Computed values

InGa2Sb2As (P3m1, no. 156), (11-20) surface, 4.3 Å film / DFT (PBEsol) / ionisation energy 4.97 eV